Computed values

Within r2SCAN+rVV10, Cs3Sb2Br9 (P-3m1) is found to have a density ρ of 4.41 g/cm³ and a cohesive energy per atom of 2.87 eV atom⁻¹. tungsten digermanide (I4/mmm, tetragonal) was studied in r2SCAN meta-GGA, where its density ρ equals 12.10 g/cm³, its energy above the convex hull of competing phases equals 127 meV atom⁻¹, its cohesive energy per atom equals 5.12 eV atom⁻¹ and its N(EF) equals 0.19 per eV per atom. In the lab, it shows a density of 12.1 g/cm³ (MoSi2 type, X-ray density, Ge-rich limit of homogeneity range, X-ray powder diffraction). Within r2SCAN meta-GGA, SrF2 (P-62m) is found to have a density ρ of 4.78 g/cm³, an energy above the convex hull of competing phases of 33 meV atom⁻¹ and a cohesive energy per atom of 5.39 eV atom⁻¹. Measurements on SrF2 (Fm-3m) find a density of 4.24 g/cm³ (293 K) and a cohesive energy of 5.324 eV per atom. rubidium rhodium antimonide (RbRh2Sb2) (I4/mmm, tetragonal) was studied in r2SCAN+rVV10, where its density ρ equals 6.88 g/cm³, its energy above the convex hull of competing phases equals -35 meV atom⁻¹, its cohesive energy per atom equals 4.15 eV atom⁻¹ and its N(EF) equals 0.32 per eV per atom. Within DFT (PBEsol), thorium rhodium silicide (ThRh2Si2) (I4/mmm, tetragonal) is found to have a density ρ of 9.82 g/cm³ and a N(EF) of 0.55 per eV per atom. TaTe2O6Cl (P-1, triclinic) was studied in r2SCAN+rVV10, where its density ρ equals 5.75 g/cm³ and its cohesive energy per atom equals 4.98 eV atom⁻¹. Within r2SCAN meta-GGA, NaCu4As2 (R-3m) is found to have a density ρ of 6.24 g/cm³, an energy above the convex hull of competing phases of 1 meV atom⁻¹ and a N(EF) of 0.27 per eV per atom. SnTe (R-3m) was studied in vdW-DF-cx, where its density ρ equals 6.32 g/cm³, its energy above the convex hull of competing phases equals 66 meV atom⁻¹ and its N(EF) equals 0.06 per eV per atom. Experiment gives SnTe (Fm-3m) a density of 6.15 g/cm³ (solid at the melting point). Within r2SCAN meta-GGA, barium chromium nitride (Ba3CrN3) (P63/m, hexagonal) is found to have a density ρ of 5.12 g/cm³, an energy above the convex hull of competing phases of -44 meV atom⁻¹ and a cohesive energy per atom of 4.36 eV atom⁻¹. CaMg2Pt intermetallic (Pnma, orthorhombic) was studied in DFT (PBEsol), where its density ρ equals 5.38 g/cm³ and its N(EF) equals 0.54 per eV per atom. Within r2SCAN meta-GGA, ScZrCu2 intermetallic (Fm-3m, cubic) is found to have a density ρ of 6.38 g/cm³, an energy above the convex hull of competing phases of 49 meV atom⁻¹, a cohesive energy per atom of 4.54 eV atom⁻¹ and a N(EF) of 1.02 per eV per atom. Within r2SCAN+rVV10, magnesium polonide (F-43m, cubic) is found to have a density ρ of 5.33 g/cm³, an energy above the convex hull of competing phases of -367 meV atom⁻¹ and a cohesive energy per atom of 2.86 eV atom⁻¹. When MgPo (NiAs type, P63/mmc) is measured, the density is 6.7 g/cm³ (calculated from lattice parameters).